Simulation summary

Compound & Space group & Case & measured & Method & Remark & Result \\
\hline
HgPt3Mg4 & P4/mmm & - & - & r2SCAN meta-GGA & - & N(E) within ~0.2 eV of E_F 0.278 states/eV per atom \\
Al3Ni2CoZr2Hf & Amm2 & - & - & r2SCAN meta-GGA & - & N(E) within ~0.2 eV of E_F 0.623 states/eV per atom \\
AlMn & Pm-3m & +2.4% (001) biaxial strain, out-of-plane dimension fixed & unstrained AlMn (τ, P4/mmm): ordered moment = 1.94 μB (for Mn) & DFT-LDA & - & N(E) within ~0.2 eV of E_F 1.068 states/eV per atom; mean Fermi velocity ⟨v_F⟩ 2.655 10⁵ m/s; spin polarisation near the Fermi level -82.28 %; largest atomic spin magnetic moment 1.739 μ_B; strain energy 14.16 meV per atom; average in-plane stress (σ_xx + σ_yy)/2 (tensile > 0) 7.622 GPa \\
purple plague (Al2Au) & - & -2% (111) biaxial strain & - & r2SCAN meta-GGA & - & N(E) within ~0.2 eV of E_F 0.285 states/eV per atom; mean Fermi velocity ⟨v_F⟩ 11.01 10⁵ m/s; strain energy 8.560 meV per atom; average in-plane stress (σ_xx + σ_yy)/2 (tensile > 0) -4.006 GPa \\
ZrIrGa5 & P4/mmm & +1% biaxial strain in the (001) plane & - & r2SCAN meta-GGA & - & N(E) within ~0.2 eV of E_F 0.357 states/eV per atom; average in-plane stress (σ_xx + σ_yy)/2 (tensile > 0) 1.887 GPa \\
AgCoLa2 & P2_1/m & uniaxial ε_[010] = +1.5%, ε_⊥ = 0 & - & DFT (PBEsol) & - & N(E) within ~0.2 eV of E_F 0.747 states/eV per atom \\
Ti2LuYO6 & P-3m1 & - & - & r2SCAN meta-GGA & - & N(E) within ~0.2 eV of E_F 0.466 states/eV per atom; spin polarisation near the Fermi level 56.32 %; largest atomic spin magnetic moment 0.195 μ_B \\
TiNb3W3Al & R3 & +1.5% uniaxial strain along [11-20] & - & r2SCAN+D3(BJ) & - & N(E) within ~0.2 eV of E_F 0.558 states/eV per atom \\
Zr2HfGaN4 & P2/m & - & - & r2SCAN meta-GGA & - & N(E) within ~0.2 eV of E_F 0.301 states/eV per atom; Voigt–Reuss–Hill shear modulus 124.4 GPa; Hill-averaged Young's modulus 319.5 GPa; ν (Hill average) 0.284; longitudinal wave velocity of the polycrystalline aggregate 6.828 km/s; isotropic aggregate V_S 3.750 km/s \\
LaSc2Si4 & Immm & - & - & HSE06 hybrid DFT & - & N(E) within ~0.2 eV of E_F 0.306 states/eV per atom \\
MoTaSi2C4 & P3m1 & P = 4 GPa & - & HSE06 hybrid DFT & - & N(E) within ~0.2 eV of E_F 0.281 states/eV per atom \\
AlFeLa2Se6 & Fm-3m & - & - & DFT (PBEsol) & - & N(E) within ~0.2 eV of E_F 0.652 states/eV per atom; spin polarisation near the Fermi level -67.82 %; largest atomic spin magnetic moment 2.004 μ_B \\
Pt5Ir & C2/m & P = 16 GPa & - & MS1 & - & N(E) within ~0.2 eV of E_F 1.353 states/eV per atom \\
PbY2 & P4/nmm & - & - & rMS-RPBEl & - & N(E) within ~0.2 eV of E_F 0.628 states/eV per atom \\
Ru2La2MgLiSi4 & C222 & - & - & vdW-DF2 & - & N(E) within ~0.2 eV of E_F 0.847 states/eV per atom \\
Pd7VGe2 & I4/mmm & - & - & MS-B86bl & - & N(E) within ~0.2 eV of E_F 0.393 states/eV per atom; spin polarisation near the Fermi level 22.47 %; largest atomic spin magnetic moment 1.527 μ_B \\
CuAl & R-3m & - & - & DFT-LDA & - & N(E) within ~0.2 eV of E_F 0.322 states/eV per atom; mean Fermi velocity ⟨v_F⟩ 9.369 10⁵ m/s \\
NiMnSeS & Pmm2 & uniaxial strain ∥ [010]: +1% & - & rev-vdW-DF2 & - & N(E) within ~0.2 eV of E_F 0.579 states/eV per atom; mean Fermi velocity ⟨v_F⟩ 2.913 10⁵ m/s; strain energy 0.643 meV per atom; σ_uniaxial (tensile > 0) 1.246 GPa \\
V2Mo2C3 & R3m & P = 4 GPa & - & DFT (PBEsol) & - & N(E) within ~0.2 eV of E_F 0.564 states/eV per atom \\
Sm2CN2O2 & P-3m1 & - & - & OFR2 & - & N(E) within ~0.2 eV of E_F 0.722 states/eV per atom; spin polarisation near the Fermi level 100 %; largest atomic spin magnetic moment 4.780 μ_B \\
CuZn3S4 & P-43m & - & - & r2SCAN meta-GGA & doubtful: the average over energy may be far from the value at the Fermi level itself, and can even change the other way & N(E) within ~0.2 eV of E_F 0.645 states/eV per atom \\
LiCa & Pm-3m & - & - & LDA (VWN) & - & N(E) within ~0.2 eV of E_F 0.995 states/eV per atom; mean Fermi velocity ⟨v_F⟩ 4.982 10⁵ m/s \\
FeLa2O4 & I4/mmm & - & - & DFT-LDA & - & N(E) within ~0.2 eV of E_F 0.322 states/eV per atom; spin polarisation near the Fermi level -47.21 %; largest atomic spin magnetic moment 2.267 μ_B \\
MgPtNiIn & F-43m & - & - & DFT-LDA & - & N(E) within ~0.2 eV of E_F 0.487 states/eV per atom; mean Fermi velocity ⟨v_F⟩ 6.939 10⁵ m/s \\